Calculated properties

compound & symmetry & system & functional & result \\
\hline
In$_{2}$IrBa & No. 63 & under biaxial strain of +1% in the (001) plane & r2SCAN & longest distance from In to its first shell of neighbours 3.106 Å \\
GaFeV & No. 107 & - & HSE06 & lowest optical phonon at the zone centre (negative if imaginary) 159.1 cm⁻¹ \\